Simulation summary

Crystal & Functional & Remark & Result \\
\hline
the reaction SiH2OCH3* → CH3O* + SiH2* on Si-terminated ZrSi2(021) (axes c < a < b) & RPBE//rev-vdW-DF2 & not checked against measurements & ΔE$_{rxn}$ (species adsorbed separately) -0.37 eV \\
the gas-phase dissociative ionization e⁻ + ZnMe(GeH3) → Zn(GeH3)⁺ + CH3 + 2 e⁻ & ωB97M-V//ωB97X-D3(BJ) & not checked against measurements & 0 K thermochemical threshold energy 9.83 eV \\